Simulation summary

F-adsorbed Al(110) (θ = 4.4 F/nm², initially adsorbate-free surface), reaction HF(g) → F(surface) + 1/2 H2(g), 0.90 nm² surface cell by r2SCAN+rVV10 (remark: this method missed its lab check; a rebuilt layer, which a real surface needn't reach) => avg. reaction energy, zero to current coverage -1.91 eV
GaN(0001) having three Ga–OH and one Ga–H2O per four top-layer Ga atoms, with 5.7 Ga–OH per nm² then converted to Ga–Cl, reaction OH(surface) + 1/2 Cl2(g) → Cl(surface) + 1/2 O2(g) + 1/2 H2(g), 1.05 nm² surface cell by r2SCAN+rVV10 (remark: not checked against measurements; a rebuilt layer, which a real surface needn't reach; the polar slab has an unscreened field; the starting surface has a lower form) => avg. reaction energy, zero to current coverage 1.07 eV
restructured, fluorinated β-Ga2O3(010) surface bearing terminal and bridging fluorine, after uptake of 5.8 HF molecules per nm², reaction HF(g) → HF(surface, split or whole), 1.37 nm² surface cell by rev-vdW-DF2//r2SCAN+rVV10 (remark: not checked against measurements; a rebuilt layer, which a real surface needn't reach) => avg. reaction energy, zero to current coverage -0.96 eV, mean reaction energy between 4.4 nm⁻² and this coverage -0.98 eV
NiAl (110) surface, bare before adsorption, with 13.0 × 10¹⁴ F atoms/cm² adsorbed, reaction 1/2 F2(g) → F(surface), 0.92 nm² surface cell by r2SCAN+rVV10 (remark: this method missed its lab check; a rebuilt layer, which a real surface needn't reach) => avg. reaction energy, zero to current coverage -4.48 eV, mean reaction energy between 8.7 nm⁻² and this coverage -4.71 eV